Simulation summary

Within r2SCAN meta-GGA, Ag$_{3}$Au$_{4}$Zn$_{2}$ (space group C2/m) is found to have a formation energy from the elements of -0.1 eV per atom.

Within r2SCAN meta-GGA, Cu$_{6}$Al (space group R$\bar{3}$) is found to have a ⟨V$_{Bader}$⟩(Cu) of 12.4 Å³ and a ⟨V$_{Bader}$⟩(Al) of 8.9 Å³.

Within r2SCAN meta-GGA, YRu$_{6}$As$_{4}$ (space group P$\bar{6}$m2) is found to have an electronic density of states at the Fermi level N(E$_{F}$) of 0.43 per eV per atom.

Within r2SCAN meta-GGA, Ba$_{2}$Au$_{7}$Ge (space group P$\bar{4}$m2) is found to have an electron occupation of the 4p subshell per germanium atom of 3.2 and a centre of gravity of the occupied Ge 4p states with respect to the Fermi energy of -2.82 eV.

K2LiV5O14·5H2O (space group P-1) was studied in r2SCAN meta-GGA, where its electron occupation of the 3p subshell per potassium atom equals 6.0, its K 3p-band center vs. VBM (occupied states) equals -10.81 eV, its electron occupation of the 3d subshell per vanadium atom equals 2.9, its V 3d-band center vs. VBM (occupied states) equals -3.12 eV, its electron occupation of the 2p subshell per oxygen atom equals 4.8 and its O 2p-band center vs. VBM (occupied states) equals -2.33 eV.

Y3Si4 (space group Cmcm) was studied in r2SCAN meta-GGA, where its CIELAB lightness L* equals 77, its a* equals 3, its CIE b* equals 0.00 and its metric chroma C*$_{ab}$ equals 3.

Within r2SCAN meta-GGA, Co$_{3}$Ni$_{5}$ (space group P2/m) (remark: metallic, and in good metals electrons carry most of the heat) is found to have a K/G of 2.16, a P-wave velocity V$_{P}$ of 6.22 km/s, a v$_{t}$ of 3.32 km/s, a v$_{m}$ of 3.71 km/s, a θ$_{D}$ of 503 K and a theoretical minimum κ$_{L}$ of 1.5 W/(m K).

MnPuF$_{6}$ (space group Fm$\bar{3}$m) was studied in r²SCAN+U, where its average partial charge on manganese by Bader partitioning equals 1.75 e, its average partial charge on plutonium by Bader partitioning equals 2.75 e and its average partial charge on fluorine by Bader partitioning equals -0.75 e.

MnPd2As (space group Fm-3m) was studied in r2SCAN meta-GGA (remark: elastically unstable), where its C11 equals 137 GPa, its C12 equals 141 GPa and its C44 equals 41.9 GPa.

Sr$_{3}$In$_{2}$As$_{4}$ (space group C2/m) was studied in r²SCAN+rVV10 shifted to the HSE06 gap, where its calculated absorption onset relative to the band gap equals 0.32 eV, its photon energy hν at the 10 per micron onset of direct absorption equals 2.32 eV, its absorption coefficient at 589 nm from direct transitions equals 7.0 per μm and its ideal solar conversion efficiency of a 0.5 micron thick PV cell without phonon-assisted absorption equals 17.3 %.

YMnAlS$_{4}$ (space group Imma) was studied in r2SCAN meta-GGA, where its formation energy from the elements equals -1.6 eV per atom.

Within r2SCAN meta-GGA, Ti$_{2}$Nb$_{2}$VB$_{6}$ (space group Cmmm) is found to have an interband ε$_{2}$ averaged over 800–2500 nm of 39.

Within r²SCAN shifted to the HSE06 gap, cobalt thiogallate (space group I$\bar{4}$) is found to have a photon energy hν at the 1 per micron onset of direct absorption of 3.26 eV, a calculated absorption onset relative to the band gap of 0.16 eV, a photon energy hν at the 10 per micron onset of direct absorption of 3.41 eV, an absorption coefficient at 589 nm from direct transitions of 0.00 per μm and an ideal solar conversion efficiency of a 0.5 micron thick PV cell without phonon-assisted absorption of 2.3 %.

calcium carbonate (space group P321) was studied in r²SCAN shifted to the HSE06 gap, where its zero-frequency electronic refractive index equals 1.61, its electronic dielectric constant equals 2.60, its refractive index n (λ = 589 nm) equals 1.62, its optical anisotropy Δn in the long-wavelength limit equals 0.155, its Δn(589 nm) equals 0.163 and its Abbe no. equals 67. When CaCO3 (calcite, R-3c) is measured, the electronic permittivity is 2.683 (in the basal plane, extrapolated from visible refractive index, refractive index dispersion) and the size of the birefringence is 0.172 (at 589 nm). When CaCO3 (chalk, R-3c) is measured, the refractive index is 1.58 (powder, average index).

Within r2SCAN meta-GGA, the 119Sn Mössbauer spectrum of Sr$_{3}$Zn$_{4}$Sn$_{4}$ (space group Immm) is found to have a mean IS (vs. CaSnO$_{3}$ or SnO$_{2}$) of 2.04 mm/s.

γ-cesium tetrafluoroaluminate was studied in r2SCAN meta-GGA, where its formation energy from the elements equals -3.6 eV per atom.

Within r²SCAN+U, TlSrPuCl$_{6}$ (space group P$\bar{3}$1c) is found to have a depth of the opposite-spin VBM below the overall VBM of 1.07 eV and a width of the fully spin-polarized energy window above the CBM of 1.65 eV.

YAu2ZnGa (space group I-4m2) was studied in r2SCAN meta-GGA, where its bare plasma frequency ω$_{pl}$ equals 6.29 eV, its √⟨v_F²⟩ equals 8.27 ×10⁵ m/s, its ρ$_{0}$ × λ equals 10.7 ×10⁻¹⁶ Ω m², its min. plasma freq. equals 5.20 eV, its highest plasma frequency ω$_{p}$ in any direction equals 6.77 eV and its best-axis ρλ equals 9.27 ×10⁻¹⁶ Ω m².

CrFe$_{2}$Ni$_{6}$ (space group Fmmm) was studied in r2SCAN meta-GGA, where its net spin moment equals 0.7 μ_B/atom.

Cs$_{2}$SnIBr$_{5}$ (space group I4mm) was studied in r²SCAN+rVV10, where its EFG V$_{zz}$ (I) equals 58.0 ×10²¹ V/m², its asymmetry parameter of the electric field gradient at I equals 0.00, its unsigned quadrupole coupling constant (QCC) of I equals 965 MHz and its highest ν$_{NQR}$(I) equals 289 MHz.

Rh$_{4}$Sn$_{3}$P (space group Pm) was studied in r2SCAN meta-GGA, where its average volume per atom equals 17 Å³/atom.

PbMgFe$_{2}$O$_{6}$ (space group R3) was studied in HSE06 hybrid DFT, where its calculated bandgap equals 2.5 eV.

Pd$_{8}$Pt$_{2}$Te (space group C2/m) was studied in r2SCAN meta-GGA, where its CIELAB lightness L* equals 86, its a* equals 0.00, its CIE b* equals 4 and its metric chroma C*$_{ab}$ equals 4.

Ca$_{3}$LuTi$_{4}$O$_{12}$ (space group Pm) was studied in r²SCAN+U, where its formation energy from the elements equals -3.5 eV per atom.